DFT results

Ti4Cd3SrO12 (space group Im-3) was studied in r2SCAN, where its ΔE_hull equals 15 meV/atom, its E_coh per atom equals 5.65 eV atom⁻¹ and its crystallographic density Dx equals 5.98 g cm⁻³.
Rb2ZnSbH (space group P21/m) was studied in r2SCAN+rVV10, where its mean Bader charge on rubidium atoms equals 0.75 e, its mean Bader charge on zinc atoms equals 0.24 e, its mean Bader charge on antimony atoms equals -1.18 e and its mean Bader charge on hydrogen atoms equals -0.56 e.
Within r2SCAN, Rh3Ba2O8 (space group C2/m) is found to have an electron effective mass at 2° from the a axis of 5.9 m0, an electron effective mass along the b axis of 7.2 m0 and an electron m* at 2° relative to the a–b plane normal of 12 m0.
Within r2SCAN, AlCr2VB4 (space group Pmmm) is found to have a volume dependence of the magnetic moment, ∂ln m/∂ln V of 5.79 and a bulk modulus B of 206 GPa.